Calculated properties

PbCdGeO₄ in Pmc2₁, no. 26, at the lattice parameters of CdSnGeO₄ by PBEsol (remark: without LO-TO splitting) => highest Γ-point phonon frequency 525 1/cm
B₇P₂As₃Sb₂ in R3m, no. 160, +3.6% biaxial strain parallel to (11-20), zero out-of-plane strain by PET-MAD-S 1.6 (machine-learned potential) (remark: without LO-TO splitting) => highest Γ-point phonon frequency 711 1/cm